Calculated properties

Within harmonic transition-state theory on r²SCAN+rVV10//rev-vdW-DF2, Ru(C6H6)(ads) → Ru(ads) + C6H6(ads) on Ru(0001) (remark: the same calculation in rev-vdW-DF2 missed its lab check on barriers; DFT didn't follow the whole path) is found to have a base-10 logarithm of the forward reaction rate constant in s⁻¹ at 200 °C of 5.3, a base-10 logarithm of the forward reaction rate constant in s⁻¹ at 300 °C of 6.4, a base-10 logarithm of the forward reaction rate constant in s⁻¹ at 400 °C of 7.1 and a common logarithm of the rate constant of the back reaction in s⁻¹ per site, at 300 °C and unit coverages of 2.0.
Within harmonic transition-state theory on optB88-vdW//rev-vdW-DF2, the reaction Ti(C2H4)(CH3)Cl2* → Ti(CH3)Cl2* + C2H4* on Al-terminated γ-TiAl(110) (remark: the same calculation in rev-vdW-DF2 missed its lab check on barriers) is found to have a base-10 logarithm of the forward reaction rate constant in s⁻¹ at 200 °C of 6.9, a base-10 logarithm of the forward reaction rate constant in s⁻¹ at 300 °C of 8.0, a base-10 logarithm of the forward reaction rate constant in s⁻¹ at 400 °C of 8.8 and a common logarithm of the rate constant of the back reaction in s⁻¹ per site, at 300 °C and unit coverages of 12.7.